DFT results

crystal & symmetry & case & method & result \\
\hline
Hf4Mn7Si6 & Im-3m & - & DFT-PBE & cell parameter a 7.870 Å \\
lithium silver copper telluride (LiAgCuTe2) & C2/m, no. 12 & - & DFT-PBEsol & cell parameter a 8.129 Å; b-axis length 7.175 Å; c-axis length 5.345 Å; volumetric mass density 5.693 g/cm3; average nearest-neighbor distance 2.695 Å; β angle of the conventional unit cell 125.8 degrees \\
TiSiC2 & P3m1, no. 156 & uniaxially strained by -1.6% along [1-100] & DFT-PBE & cell parameter a 3.177 Å; c-axis length 10.63 Å; volumetric mass density 3.535 g/cm3; average nearest-neighbor distance 1.933 Å; minimum distance from Ti to its nearest neighbors 1.984 Å; maximum distance from Ti to its first-shell neighbors 2.098 Å \\
titanium tantalum vanadium silicide (TiTaVSi6) & P2, no. 3 & under biaxial strain of -3% in the (001) plane & DFT-r2SCAN & cell parameter a 4.522 Å; b-axis length 6.285 Å; c-axis length 4.698 Å; volumetric mass density 6.346 g/cm3; average nearest-neighbor distance 2.452 Å; minimum distance from Ta to its nearest neighbors 2.538 Å \\
tantalum niobium nitride (TaNb2N3) & R32, no. 155 & - & DFT-PBEsol & cell parameter a 5.077 Å; c-axis length 8.587 Å; volumetric mass density 10.62 g/cm3; average nearest-neighbor distance 2.212 Å; minimum distance from Nb to its nearest neighbors 2.214 Å; maximum distance from Nb to its first-shell neighbors 2.224 Å \\
MnFe3 intermetallic & C2/m, no. 12 & uniaxially strained by -0.75% along [100] & DFT (LDA) & cell parameter a 7.894 Å; b-axis length 2.397 Å; c-axis length 4.160 Å; volumetric mass density 9.526 g/cm3; average nearest-neighbor distance 2.381 Å; minimum distance from Fe to its nearest neighbors 2.380 Å \\
ordered Ge0.125Si0.875 & Amm2, no. 38 & at 6 GPa & DFT-PBEsol & cell parameter a 3.789 Å; b-axis length 7.575 Å; c-axis length 10.70 Å; volumetric mass density 2.911 g/cm3; average nearest-neighbor distance 2.312 Å; minimum distance from Si to its nearest neighbors 2.304 Å \\
copper mercury sulfide (CuHg3S4) & Pmm2, no. 25 & - & DFT-PBEsol & cell parameter a 3.977 Å; b-axis length 8.076 Å; c-axis length 5.693 Å; volumetric mass density 7.206 g/cm3; average nearest-neighbor distance 2.393 Å; minimum distance from S to its nearest neighbors 2.259 Å \\